Calculated properties

At the DFT (r2SCAN) level, an In atom (bonded to 6 O; 3.52 Å from the defect) at an O vacancy holding two H (charge +2; as one H on metal and a hydroxyl; the missing O was bonded to 2 In and 1 Ga; nearest metals Ga at 1.9 Å, In at 2.0 Å, In at 2.3 Å, Ga at 3.3 Å and Zn at 3.6 Å) in amorphous InGaZnO4 quenched at 3 K/ps (remark: such values missed their lab check, which had only other elements; a learned potential made the glass; the sign means little, as η is near 1) shows a C_Q(¹¹⁵In) of -138 MHz and an asymmetry ηQ of the quadrupole coupling tensor of 0.94.